Simulation summary

crystal & space group & case & method & result \\
\hline
scandium rhodium aluminum silicide Sc$_3$RhAl$_3$Si$_2$ & P$\bar{6}$2m, no. 189 & (10$\bar{1}$0) slab, thickness t = 17.1 Å & SevenNet-l3i5 (machine-learned potential) & surface energy 1.4 J/m2 \\
TiTaAlC & P-6m2 & V substituting for Ti, 1 in 8 & r²SCAN & substitution energy 0.7 eV \\
ordered NbMoS$_{3.5}$Se$_{0.5}$ & Pm, no. 6 & - & LDA & density of states within about 0.4 eV of the Fermi level 0.540 states/eV per atom \\
hafnium tantalum carbide Hf$_4$Ta$_3$C$_7$ & C2/m, no. 12 & - & GGA-PBEsol & calculated band gap 0.0 eV \\
ordered Mg$_{2.5}$Zn$_{0.5}$Ga & P6$_3$/mmc, no. 194 & - & WC & density of states within about 0.4 eV of the Fermi level 0.274 states/eV per atom \\
FePtPdNi & I-4m2 & - & PBEsol+DMFT & largest lasting moment of a d shell in the paramagnet 2.786 μB; largest instantaneous moment of a d shell 2.949 μB \\
O$_4$SiTi(0 1 0) & Cmmm, no. 65 & thickness t = 6.3 Å & PET-OMAD-S (machine-learned potential) & surface energy 0.8 J/m2 \\
calcium palladium zinc antimonide Ca$_2$Pd$_4$ZnSb$_3$ & P$\bar{4}$m2, no. 115 & neutral palladium vacancy (V$_{\mathrm{Pd}}$) (site 1 of 3), supercell of 30 atoms & AM05 & density of states within about 0.4 eV of the Fermi level 0.447 states/eV per atom \\
tantalum niobium germanide TaNb$_4$Ge$_3$ & I4/mcm, no. 140 & (1 0 0) slab, thickness t = 10.1 Å & HSE06 & work function 4.3 eV \\
calcium gold copper phosphide Ca$_2$AuCuP$_2$ & P$\bar{6}$m2, no. 187 & substitutional mercury impurity at the gold site (Hg$_{\mathrm{Au}}$), 1 out of 4 & HSE06 & density of states within about 0.4 eV of the Fermi level 0.247 states/eV per atom \\
HfFeIn5 & Pmmm & neutral Hf vacancy, 28-atom cell & GGA-PBEsol & density of states within about 0.4 eV of the Fermi level 0.502 states/eV per atom; net spin moment of the cell 0.000 μB; largest spin moment on one atom 1.734 μB \\
lanthanum copper fluoride LaCu$_2$F$_6$ & C2/m, no. 12 & - & GGA-PBEsol & bulk modulus 48 GPa \\